Calculated properties

TiBr4 (space group Pa-3) by OFR2 -> a 11.125 angstrom [experiment: a = 11.258 Å (cubic, X-ray diffraction)]
TlCl (thallium(I) chloride) (space group Pm-3m, cubic) by BLYP -> highest Γ phonon frequency (with NAC) 136 1/cm, wavenumber of the LO mode at the zone centre 136 1/cm [experiment: zone-centre LO phonon = 158 cm⁻¹ (infrared reflectivity oscillator fit)]
Sc$_5$Sn$_3$ (space group P6$_3$/mcm, hexagonal) by vdW-DF-cx -> ΔH$_f$ -0.7 eV/atom
Ca$_{12}$Al$_{14}$O$_{33}$ (C12A7) (space group I-4, tetragonal) by PBE -> a 12.111 angstrom, c lattice constant 12.007 angstrom
CsLu$_7$S$_{11}$ (space group Cmce, orthorhombic) by HSE06 -> ΔH$_f$ -2.2 eV/atom
CrAs (space group Pnma) by rev-vdW-DF2 -> elastic stiffness constant C$_{33}$ 163 GPa, elastic stiffness constant C$_{44}$ 53.0 GPa, elastic stiffness constant C$_{66}$ 120 GPa
CsVO$_3$ (cesium metavanadate) (space group Pbcm, orthorhombic) by r2SCAN+D4 -> calculated minimum direct energy gap 3.51 eV
Fe$_2$Ge$_3$ (space group P-4c2, tetragonal) by LAK -> mean atomic volume 15 Å³/atom